Computed values

At the r²SCAN level, AlCo4Fe3 (P4/mbm) shows a mass density of 7.80 g/cc, an E_compound − E_competing phases of 9 meV/atom, a cohesive energy of 4.86 eV atom⁻¹ and a D(EF) of 0.16 per eV per atom.